With GGA-PBE, we obtain for TaNbIn2Se4 in P-6m2 a density of states within about 0.4 eV of the Fermi level of 0.382 states/eV per atom.

Calculations on NiO in P4/nmm, tetragonal (on the lattice of SnO) with LDA+U yield a density of states within about 0.4 eV of the Fermi level of 0.484 states/eV per atom, a spin polarisation near the Fermi level of -47.56 % and a largest spin moment on one atom of 1.192 μB. In the lab, unstrained NiO (Fm-3m) shows an ordered moment of 1.81 μB (for Ni, neutron diffraction).

With WC, we obtain for Mn₂CoNi in Pmmm, orthorhombic (+1.5% biaxial strain in the (100) plane) a density of states within about 0.4 eV of the Fermi level of 1.319 states/eV per atom, a spin polarisation near the Fermi level of -10.34 % and a largest spin moment on one atom of 2.560 μB.

With GGA-PBEsol, we obtain for E-phase TiNiSi (+1% biaxial strain in the (001) plane) a density of states within about 0.4 eV of the Fermi level of 0.547 states/eV per atom, an energy relative to the unstrained cell of 2.703 meV/atom and a mean in-plane stress, positive in tension of 3.330 GPa.

Calculations on PbGeCSi in P3m1, trigonal (at 1.5 GPa) with rev-vdW-DF2 yield a density of states within about 0.4 eV of the Fermi level of 0.206 states/eV per atom.

With PBE+D3(BJ), we obtain for CuMgSe₂ in P-6m2, hexagonal (on the lattice of CuMgS2) a density of states within about 0.4 eV of the Fermi level of 0.369 states/eV per atom.

With GGA-PBE, we obtain for MnCuAlSn in P4mm (+3.6% biaxial strain in the (001) plane) a density of states within about 0.4 eV of the Fermi level of 0.641 states/eV per atom and a largest spin moment on one atom of 2.468 μB.

With DFT-LDA, we obtain for Mn₃FeNi₁₂ in P4/mmm, tetragonal (+4.5% biaxial strain in the (001) plane) a density of states within about 0.4 eV of the Fermi level of 1.085 states/eV per atom, a spin polarisation near the Fermi level of 6.00 %, a largest spin moment on one atom of 2.905 μB, an energy relative to the unstrained cell of 29.92 meV/atom and a mean in-plane stress, positive in tension of 9.284 GPa.

Calculations on WMo₂ReS₈ in Pmm2, orthorhombic with rev-vdW-DF2 yield a density of states within about 0.4 eV of the Fermi level of 0.251 states/eV per atom.

With GGA-PBE, we obtain for SnGeBi4Te8 in C2/m (-2.25% biaxial strain in the (001) plane) a density of states within about 0.4 eV of the Fermi level of 0.456 states/eV per atom.

With r²SCAN+D3(BJ)+SOC, we obtain for β-pyrochlore CsOs₂O₆ (at 6 GPa) a density of states within about 0.4 eV of the Fermi level of 0.539 states/eV per atom.

Calculations on Pb₂Si₄CGe₅ in P3m1, trigonal (on the lattice of Sn2Si4CGe5) with r²SCAN yield a density of states within about 0.4 eV of the Fermi level of 0.155 states/eV per atom.

Calculations on Ti₃VSi₈ in Amm2, orthorhombic with r²SCAN yield a density of states within about 0.4 eV of the Fermi level of 0.334 states/eV per atom.

Calculations on AgCuMn₂As₂ in Pm, monoclinic with GGA-PBE yield a density of states within about 0.4 eV of the Fermi level of 0.458 states/eV per atom and a largest spin moment on one atom of 3.417 μB.

Calculations on VNbN₂ in P3m1, trigonal (at 10 GPa) with BLYP yield a density of states within about 0.4 eV of the Fermi level of 0.629 states/eV per atom.

With GGA-PBEsol, we obtain for Hf5TaN6 in P2/m a density of states within about 0.4 eV of the Fermi level of 0.303 states/eV per atom.